Calculated properties

formula & system & theory & remark & thermochemical threshold energy at 0 K [eV] \\
\hline
gas-phase dissociative electron attachment e⁻ + CoCp(PH3) → Co(PH3)⁻ (rearranged) + Cp & - & CCSD(T)//ωB97X-D3(BJ) & not checked against measurements; some of this molecule's thresholds have a large triples correction & 3.21 \\
gas-phase dissociative electron attachment e⁻ + AlMe2(NEt2) → AlMe(NEt2)⁻ + CH3 & - & CCSD(T)//ωB97X-D3(BJ) & not checked against measurements & 2.47 \\
gas-phase dissociative electron attachment e⁻ + PMe2(NEtMe) → PMe2 + NEtMe⁻ & - & B2GP-PLYP-D3(BJ)//ωB97X-D3(BJ) & not checked against measurements & 2.32 \\
gas-phase dissociative ionization e⁻ + SnCl3(hfac) → SnCl2(hfac)⁺ + Cl + 2 e⁻ & hfac: hexafluoroacetylacetonato & ωB97M-V//ωB97X-D3(BJ) & not checked against measurements & 10.92 \\
CoCl(CO)2⁻ + CO⁺ ion-pair channel of gas-phase CoCl(CO)3 under electron impact & - & CCSD(T)//ωB97X-D3(BJ) & not checked against measurements; some of this molecule's thresholds have a large triples correction; a ground state's spin is unsure & 13.00 \\
gas-phase ion-pair formation e⁻ + MgCp(OtBu) → MgCp⁺ + OtBu⁻ + e⁻ & - & ωB97M-V//ωB97X-D3(BJ) & not checked against measurements & 8.87 \\
dissociative ionization of gaseous YCl2(NiPr2) into YCl(NiPr2) + Cl⁺ + 2 e⁻ by electron impact & - & B2GP-PLYP-D3(BJ)//ωB97X-D3(BJ) & not checked against measurements & 18.38 \\
gas-phase dissociative electron attachment e⁻ + Pt(OH)(dmap) → Pt(dmap) + OH⁻ & dmap: 1-dimethylamino-2-propoxo & r²SCAN-D4//ωB97X-D3(BJ) & not checked against measurements & 2.54 \\
gas-phase dissociative ionization e⁻ + CoCp(CO)(thf) → CoCp(CO) + THF⁺ + 2 e⁻ & thf: tetrahydrofuran & r²SCAN-D4//ωB97X-D3(BJ) & not checked against measurements; a ground state's spin is unsure & 9.39 \\
gas-phase dissociative ionization e⁻ + SiF3(hmds) → SiF2(hmds) + F⁺ + 2 e⁻ & hmds: bis(trimethylsilyl)amido & ωB97M-V//ωB97X-D3(BJ) & not checked against measurements & 24.52 \\
PH2⁻ channel of dissociative electron attachment to gaseous PH2(hmds), with loss of neutral hmds & hmds: bis(trimethylsilyl)amido & B2GP-PLYP-D3(BJ)//ωB97X-D3(BJ) & not checked against measurements & 2.31 \\
gas-phase dissociative ionization e⁻ + Si(NMe2)2(NEtMe) → Si(NMe2)(NEtMe) + NMe2⁺ (rearranged) + 2 e⁻ & - & ωB97M-V//ωB97X-D3(BJ) & not checked against measurements & 7.63 \\
gas-phase dissociative electron attachment e⁻ + Si(OMe)3(dmp) → Si(OMe)3 + dmp⁻ & dmp: 3-dimethylaminopropyl & PBE0-D3(BJ)//ωB97X-D3(BJ) & not checked against measurements & 3.95 \\
gas-phase ion-pair formation e⁻ + Ti(CH2Ph)Cl3 → TiCl3⁻ + CH2Ph⁺ + e⁻ & - & ωB97M-V//ωB97X-D3(BJ) & not checked against measurements; far from the other functionals & 6.69 \\
gas-phase dissociative electron attachment e⁻ + CrCp(OH) → CrCp + OH⁻ & - & ωB97M-V//ωB97X-D3(BJ) & not checked against measurements & 2.73 \\
gas-phase dissociative ionization e⁻ + SeH(hmds) → Se(hmds)⁺ + H + 2 e⁻ & hmds: bis(trimethylsilyl)amido & r²SCAN-D4//ωB97X-D3(BJ) & not checked against measurements; a ground state's spin is unsure & 9.98 \\
gas-phase ion-pair formation e⁻ + SnMe2(tBu) → SnMe2⁻ + tBu⁺ + e⁻ & - & CCSD(T)//ωB97X-D3(BJ) & not checked against measurements & 7.40 \\
gas-phase dissociative electron attachment e⁻ + MgCp(CF3) → MgCp + CF3⁻ & - & B2GP-PLYP-D3(BJ)//ωB97X-D3(BJ) & not checked against measurements & 1.26 \\
the gas-phase ion-pair formation e⁻ + HfCp(NH2)2 → Hf(NH2)2⁺ + Cp⁻ + e⁻ & - & CCSD(T)//ωB97X-D3(BJ) & not checked against measurements & 8.86 \\
the gas-phase dissociative electron attachment e⁻ + SbH(NEtMe)2 → SbH(NEtMe)⁻ + NEtMe & - & ωB97M-V//ωB97X-D3(BJ) & not checked against measurements & 0.96 \\
gas-phase dissociative electron attachment e⁻ + CoCp(CO)(OH2) → Co(CO)(OH2)⁻ + Cp & - & PBE0-D3(BJ)//ωB97X-D3(BJ) & not checked against measurements; a ground state's spin is unsure & 2.62 \\
gas-phase dissociative ionization e⁻ + SiMe(NMe2)2 → SiMe(NMe2) + NMe2⁺ (rearranged) + 2 e⁻ & - & PBE0-D3(BJ)//ωB97X-D3(BJ) & not checked against measurements & 8.16 \\
gas-phase dissociative electron attachment e⁻ + CrO2(OEt)2 → CrO(OEt)2⁻ + O & - & PBE0-D3(BJ)//ωB97X-D3(BJ) & not checked against measurements; the double hybrid and the other functionals disagree & 2.55 \\
gas-phase dissociative ionization e⁻ + MnCp(C2Me2)(CO) → MnCp(CO) + MeC≡CMe⁺ + 2 e⁻ & C2Me2: 2-butyne & ωB97M-V//ωB97X-D3(BJ) & not checked against measurements; a ground state's spin is unsure & 10.17 \\